First-principles data

| Compound | Symmetry | Case | Method | Remark | Result |
|---|---|---|---|---|---|
| Mn guest atoms at the symmetric (20-21)[1-210] tilt boundary of hcp Ru | - | substitutional at Ru site, 4.18 solute atoms/nm² | LDA + Landauer transport | the same calculation in r2SCAN missed its lab check on pure metals' clean boundaries; what a magnetic solute adds depends strongly on the functional; may not be converged | AR_↑ 1.16 fΩ m²; spin-down specific resistance 1.16 fΩ m² |
| α-Al2O3 | R-3c, #167 | platinum substitutional on aluminum, total spin moment of 1 μB in the -4 charge state and 0 μB in the -5 charge state | HISS | it has rearranged away from the named sites; one charge is never the lowest (negative U); the same atoms are lower as another defect; an unsure charge correction | generalised configuration coordinate offset ΔQ between the -4 and -5 charge states 7.93 amu^½ Å; maximum ionic displacement between the -4 and -5 charge states 0.98 angstrom |
| Ru substituting for Al at the coincidence interface of NiAl(110) with Ta-terminated WC-type TaN(0001) | - | substituting on the most compressed Al site, one solute atom per 1.51 nm², matched at 13:20 surface cells, rotated by 16.1°, TaN strained by 1.5% and -0.6% | r2SCAN | not checked against measurements; an idealized interface, with no sites tried inside the TaN | impurity segregation energy with respect to a substitutional lattice site in bulk NiAl (negative if bound) -0.49 eV |
| product complex of the gas-phase protolysis MoHCp(CO)3 + HCl → MoHCl(CO)3 + CpH | - | calculated as a singlet | ωB97X-D3(BJ) | - | entropy difference ΔS vs. free reactants (298 K, 1 bar) -148.9 J/(mol K); Hirshfeld group charge Q of the atoms originating from the first reactant 0.31 e |